Computed values

the N-terminated rock-salt TiN(111) / L12 Al3Sc(111) junction (bottom-to-top order, commensurate at 4:1 surface unit cells, ≤1.8% strain, close-packed directions aligned) was studied in PBEsol + Landauer transport (remark: the same calculation in r2SCAN missed its lab check on sharp joins of pure metals; an idealized interface), where its RA product equals 2.42 fΩ m², its mean electron reflection coefficient for incidence from the bottom TiN layer equals 79.5 %, its mean electron reflection probability, upper Al₃Sc side equals 51.2 % and its Landauer conductance per unit cross-sectional area equals 0.2706 ×10¹⁵ S/m².
Within rev-vdW-DF2, a 5-layer stack of WS2 in AbA CaC BcB CbC BcB stacking (anion positions in capital letters, lowest atomic plane first) (remark: not checked against measurements) is found to have a valence-band maximum (VBM) vs. vacuum above the slab of -5.329 eV and an E_CBM − E_vac (top side) of -4.285 eV.
Within RPA@PBEsol//r²SCAN+rVV10, CH₄ on α-cristobalite SiO₂(101) with 2.4 trimethylsiloxy and 2.4 OH groups per nm² (undissociated, 0.61 molecules/nm²) (remark: not checked against measurements; one of several forms of this termination) is found to have an adsorption energy E_ads (negative = exothermic) of -0.13 eV.
layered hexagonal (held flat) GaN with Mg on 16.7% of the cation sites and Si on 16.7% of the cation sites (stress-free, one quasi-random Ga32Mg8Si8N48 cell) was studied in r²SCAN+rVV10, where its mean q_B(Ga) equals 1.70 e, its mean q_B(Mg) equals 1.71 e, its mean q_B(Si) equals 3.12 e and its mean q_B(N) equals -1.94 e.
Ge-for-S substitution in a freestanding 2H-phase MoS₂ monolayer was studied in hybrid DFT (HSE06) (remark: not checked against measurements), where its formation energy when neutral (from diamond-structure Ge and α-S) equals 3.36 eV.
Within rev-vdW-DF2//r²SCAN+rVV10, the reaction Cl* → Cl(g) (desorption of a radical) at a surface Si atom on 4H-SiC (0001) surface with the remaining sites H-covered (H bonded to a neighbouring Si, A = 0.98 nm² per cell) (remark: not checked against measurements) is found to have an E_desorption of 4.80 eV.
layered hexagonal (held flat) Al0.67Sc0.33N with La on 16.7% of the cation sites (clamped to the wurtzite phase's (0001) plane at +2% biaxial strain, one quasi-random Al24Sc16La8N48 cell) was studied in DFT (r2SCAN) (remark: not checked against measurements), where its energy relative to the wurtzite film equals 182.8 meV per formula unit.
the splitting of Zn(OH)(H₂O)₂-OZn(OH)(H₂O)₂ at the Zn-O linkage by aqueous HCl etchant (cluster model for IGZO, ITO and other In, Ga, Zn or Sn oxides) (3 more waters included explicitly, 1 mol dm⁻³ etchant with its components already associated, metal first takes up the new ligand) was studied in ωB97M-V/SMD//B3LYP-D4 (remark: this method missed its lab check; the change with temperature is unreliable; the metal has fewer neighbors than in many solids, so may react far more easily than its film; the metal may hold too few waters; ωB97M-V's barriers on metals are below measured ones; forms with a further bridge, which can be much lower, were left out), where its Gibbs free energy barrier at 80 °C (largest rise from the reactants or any preceding minimum) equals 44.3 kJ/mol and its log10 of the reaction rate per bond in 1/s from the Eyring equation at 80 °C with the preassociated etchant complex at 1 M equals 6.3.
Within BEEF-vdW on rescaled rev-vdW-DF2 geometries, Ga substituting for one Si atom in the outermost atomic layer of Si-terminated PtSi(011) (lattice parameters b < a < c) (remark: the same calculation in rev-vdW-DF2 missed its lab check on pure metals) is found to have a ΔE for host + GaH₃(g) → host with Ga in place of one Si + 3/2 H₂(g) + Si(s) of -1.80 eV and an energy of the impurity at this site relative to the same kind of site 5.1 Å deep (negative means more stable here) of -0.21 eV.
Within ωB97M-V/SMD//B3LYP-D4 with no outer waters, [Bi(C₃H₄N₂)(H₂O)₇]³⁺(aq) (dodecahedral, singlet, ligand bound by 1 ring N, protonated at ring N; ligand, in any protonation state: imidazole) is found to have an IAO charge on Bi of 1.80 e, an intrinsic atomic orbital charge on the imidazole ligand of 0.29 e, an IAO charge per coordinated H2O (avg.) of 0.13 e and a partial charge on the most positive H atom from intrinsic atomic orbital analysis of 0.435 e.
An In atom (bonded to 6 O; to 5 O without the defect; 3.40 Å from the defect) at an O vacancy (charge +2; the missing O was bonded to 2 In and 1 Zn; nearest metals Zn at 2.0 Å, In at 2.3 Å, In at 2.6 Å, Ga at 3.2 Å and Zn at 3.3 Å) in amorphous indium gallium zinc oxide with an atomic ratio of In:Ga:Zn = 3:1:2 was studied in DFT (r2SCAN) (remark: not checked against measurements; a learned potential made the glass; without the cell's charged background, about 0.2 eV higher per unit of positive charge; with the core hole its sign may differ), where its In 1s binding energy shift in the initial-state approximation, relative to the In mean in the pristine film equals 0.20 eV and its initial-state chemical shift of the In 1s XPS binding energy from the same atom's defect-free value equals 0.39 eV.
Within r²SCAN+rVV10, ZrO₂ in the tetragonal P42/nmc phase with 12.5% cerium substitution on the cation sublattice (coherent with the (111) plane of the polar phase at 0% biaxial strain, in its own most stable orientation, one SQS supercell (Zr₂₈Ce₄O₆₄)) is found to have an effective coordination number of cerium of 7.5, an average bond length l_av of Ce of 2.295 angstrom, an effective coordination number of zirconium of 6.6, an average bond length l_av of Zr of 2.161 angstrom, an effective coordination number of oxygen of 3.3 and an average bond length l_av of O of 2.175 angstrom.